Simulation summary

harmonic transition-state theory on r2SCAN+rVV10//rev-vdW-DF2 gives the Langmuir–Hinshelwood step cyclo[C(C(CH<sub>3</sub>)<sub>2</sub>)CHCHC(CH<sub>2</sub>)CHCH](a) + O(a) → cyclo[C(C(CH<sub>2</sub>)(CH<sub>3</sub>))CHCHC(CH<sub>2</sub>)CHCH](a) + OH(a) over Ru(0001) (remark: the same calculation in rev-vdW-DF2 missed its lab check on barriers; the barrier may be too low, as DFT didn't follow the whole path) a log₁₀(k<sub>1</sub>/s⁻¹), forward step, per site with θ = 1 for each adsorbed reactant, T = 200 °C of -3.0, a log₁₀(k<sub>1</sub>/s⁻¹), forward step, per site with θ = 1 for each adsorbed reactant, T = 300 °C of -0.2, a log₁₀(k<sub>1</sub>/s⁻¹), forward step, per site with θ = 1 for each adsorbed reactant, T = 400 °C of 1.8 and a lg(k<sub>rev</sub>/s⁻¹) at 300 °C, site-normalised, unit coverages of 1.1.
harmonic transition-state theory on r2SCAN+rVV10//rev-vdW-DF2 gives the acac-release step SiHOC(CH<sub>3</sub>)(CHC(CH<sub>3</sub>)(O))* ⟶ acac* + SiH* at the Mo(321) surface (acac: acetylacetonate) (remark: the same calculation in rev-vdW-DF2 missed its lab check on barriers; no saddle, as the path falls straight to the products) a lg(k<sub>fwd</sub>/s⁻¹) at 200 °C of 11.2, a lg(k<sub>fwd</sub>/s⁻¹) at 300 °C of 11.5, a lg(k<sub>fwd</sub>/s⁻¹) at 400 °C of 11.7 and a lg(k<sub>rev</sub>/s⁻¹) at 300 °C, site-normalised, unit coverages of 6.2.
harmonic transition-state theory on optB88-vdW//rev-vdW-DF2 predicts that F* + SiH<sub>4</sub>* → HF* + SiH<sub>3</sub>* on Si-terminated tetragonal MoSi<sub>2</sub>(112) (remark: the same calculation in rev-vdW-DF2 missed its lab check on barriers) has a log₁₀(k<sub>1</sub>/s⁻¹), forward step, per site with θ = 1 for each adsorbed reactant, T = 200 °C of -9.5, a log₁₀(k<sub>1</sub>/s⁻¹), forward step, per site with θ = 1 for each adsorbed reactant, T = 300 °C of -5.9, a log₁₀(k<sub>1</sub>/s⁻¹), forward step, per site with θ = 1 for each adsorbed reactant, T = 400 °C of -3.3 and a lg(k<sub>rev</sub>/s⁻¹) at 300 °C, site-normalised, unit coverages of 2.9.
harmonic transition-state theory on RPBE//rev-vdW-DF2 gives the reaction SiFN(CH3)2* → SiN(CH3)2* + F* on Si-terminated C54-TiSi2(111) a lg(k<sub>fwd</sub>/s⁻¹) at 200 °C of 7.1, a lg(k<sub>fwd</sub>/s⁻¹) at 300 °C of 8.3, a lg(k<sub>fwd</sub>/s⁻¹) at 400 °C of 9.2 and a lg(k<sub>rev</sub>/s⁻¹) at 300 °C, site-normalised, unit coverages of 9.4.